formula	space group	case	functional	result	measured
B2 CoAl	Pm-3m	-	r2SCAN	crystal density 6.29 g/cm3; energy relative to competing phases -99 meV per atom; electronic DOS g(EF) 0.18 per eV per atom	density 6.14 g/cm³ (B2, from lattice parameters)
Cu3BS4	#121	-	r2SCAN	crystal density 4.37 g/cm3; energy relative to competing phases -18 meV per atom; cohesive energy 4.11 eV per atom; electronic DOS g(EF) 0.59 per eV per atom	-
Bi4Ti3O12 (BIT)	#9	-	r2SCAN	crystal density 7.96 g/cm3; energy relative to competing phases -14 meV per atom; cohesive energy 5.30 eV per atom	Bi4Ti3O12 (orthorhombic, Aea2): density 7.85 g/cm³
Ag2GaAlSe4	#82	-	r2SCAN+rVV10	crystal density 5.35 g/cm3; energy relative to competing phases 1 meV per atom; cohesive energy 3.60 eV per atom	-
V2WO8	Cm	-	r2SCAN	crystal density 4.81 g/cm3; energy relative to competing phases 25 meV per atom; cohesive energy 6.03 eV per atom	-
Sr3Al2O6 (tristrontium aluminate)	#148	-	r2SCAN+rVV10	crystal density 4.09 g/cm3; energy relative to competing phases 34 meV per atom; cohesive energy 5.99 eV per atom	-
HfCrGe	#189	-	r2SCAN	crystal density 10.24 g/cm3; energy relative to competing phases 40 meV per atom; cohesive energy 5.06 eV per atom; electronic DOS g(EF) 0.45 per eV per atom	-
Zr5Sn3O	P63/mcm	-	PBEsol	crystal density 7.95 g/cm3; energy relative to competing phases -3 meV per atom; electronic DOS g(EF) 0.52 per eV per atom	-
CaNiGe	#129	-	revTPSS	crystal density 5.05 g/cm3; electronic DOS g(EF) 0.70 per eV per atom	-
MoB (molybdenum monoboride)	#51	-	r2SCAN	crystal density 7.81 g/cm3; energy relative to competing phases 473 meV per atom; cohesive energy 5.96 eV per atom; electronic DOS g(EF) 0.70 per eV per atom	MoB (phase not stated): density 8.65 g/cm³ (293 K)
CsDyMo2O8	#13	-	r2SCAN	crystal density 5.27 g/cm3; energy relative to competing phases -44 meV per atom	-
RbCu2Se2	#139	-	r2SCAN+rVV10	crystal density 5.60 g/cm3; energy relative to competing phases -46 meV per atom; cohesive energy 3.55 eV per atom; electronic DOS g(EF) 0.49 per eV per atom	-
Hg8Cd7TaTe8S8	#1	-	r2SCAN+rVV10	crystal density 6.69 g/cm3; energy relative to competing phases 194 meV per atom; cohesive energy 2.45 eV per atom; electronic DOS g(EF) 0.10 per eV per atom	-
YPtBi	F-43m	-	r2SCAN+rVV10	crystal density 11.01 g/cm3; energy relative to competing phases -160 meV per atom; cohesive energy 5.49 eV per atom; electronic DOS g(EF) 0.01 per eV per atom	-
Sc7TaW12O48	P1	-	r2SCAN	crystal density 4.60 g/cm3; energy relative to competing phases 43 meV per atom; cohesive energy 6.67 eV per atom	-
ScNi	#221	-	r2SCAN	crystal density 5.53 g/cm3; energy relative to competing phases -48 meV per atom; cohesive energy 4.81 eV per atom; electronic DOS g(EF) 0.65 per eV per atom	-
Ni25Si9N	P3	no spin	r2SCAN	crystal density 7.79 g/cm3; cohesive energy 5.04 eV per atom; electronic DOS g(EF) 0.588 per eV per atom	-
B3 magnesium monosulfide	-	-	r2SCAN	crystal density 2.06 g/cm3; cohesive energy 3.98 eV per atom	MgS (Fm-3m): cohesive energy 739 kJ/mol (heats of formation); MgS (cubic, Fm-3m): density 2.68 g/cm³ (298 K)
Ba24Zr5RuO36	#147	-	r2SCAN	crystal density 6.11 g/cm3; energy relative to competing phases 44 meV per atom; cohesive energy 5.81 eV per atom	-
α-PbBiVO5	-	-	r2SCAN	crystal density 7.03 g/cm3; energy relative to competing phases -9 meV per atom; cohesive energy 4.94 eV per atom	-
α-silver antimony disulfide	#9	non-spin-polarized	r2SCAN	crystal density 5.38 g/cm3; cohesive energy 3.04 eV per atom	AgSbS2 (miargyrite, Cc): density 5.29 g/cm³ (calculated from X-ray cell)
Na4PbO4 (sodium orthoplumbate)	#2	-	r2SCAN+rVV10	crystal density 4.40 g/cm3; energy relative to competing phases 35 meV per atom; cohesive energy 3.57 eV per atom	-
Cu2ZnSnS4 (copper zinc tin sulphide)	#31	-	r2SCAN+rVV10	crystal density 4.66 g/cm3; energy relative to competing phases 12 meV per atom; cohesive energy 3.78 eV per atom	Cu2ZnSnS4 (tetragonal): density 4.49 g/cm³ (directly measured)
BaIBr (barium bromide iodide)	#62	-	r2SCAN+rVV10	crystal density 5.16 g/cm3; energy relative to competing phases -46 meV per atom; cohesive energy 4.09 eV per atom	BaIBr (Pnma): density 5.2 g/cm³ (single crystal, Eu-doped)
Li2MgGeO4	Pc	-	r2SCAN	crystal density 3.35 g/cm3; energy relative to competing phases -15 meV per atom; cohesive energy 4.87 eV per atom	-
In31MoTe16S32	#8	-	r2SCAN+rVV10	crystal density 4.54 g/cm3; energy relative to competing phases 71 meV per atom; cohesive energy 3.42 eV per atom	-
Mg4PdIn8Sn3As16	#119	-	r2SCAN	crystal density 5.03 g/cm3; energy relative to competing phases 81 meV per atom; cohesive energy 3.02 eV per atom; electronic DOS g(EF) 0.12 per eV per atom	-
Sr3CaS4	#65	-	r2SCAN	crystal density 3.38 g/cm3; energy relative to competing phases 14 meV per atom; cohesive energy 4.86 eV per atom	-
Sb3TeSe6	#11	-	r2SCAN+rVV10	crystal density 5.45 g/cm3; energy relative to competing phases 80 meV per atom; cohesive energy 2.85 eV per atom; electronic DOS g(EF) 0.09 per eV per atom	-
rhombohedral tetraaluminium tricarbide	#166	-	revTPSS	crystal density 2.97 g/cm3	density 2.99 g/cm³ (hexagonal)
Ca2SbH	#129	-	r2SCAN	crystal density 3.69 g/cm3; energy relative to competing phases 20 meV per atom; cohesive energy 3.32 eV per atom	-
GeVTe6	#5	-	r2SCAN	crystal density 5.07 g/cm3; energy relative to competing phases 265 meV per atom; cohesive energy 2.73 eV per atom; electronic DOS g(EF) 0.03 per eV per atom	-